DFT results

PBEsol+SOC gives the point defect C_S (site 1 of 2) in 4H-ZnS [P63mc] (1 out of 16) (remark: doubtful: the moment doesn't fit the electron count, so bands are partly filled on this k-mesh) a total spin moment ms of the cell of 1.315 μ_B, a max. atomic spin moment ms of 0.355 μ_B and a largest magnitude of the atomic orbital moment μL of 0.001 μ_B.

GGA-PBEsol predicts that the point defect F_O (site 4 of 4) in Dion–Jacobson layered perovskite Nb2BiCsO7 (1 out of 28) (remark: doubtful) has a total spin moment ms of the cell of 0.327 μ_B and a max. atomic spin moment ms of 0.028 μ_B.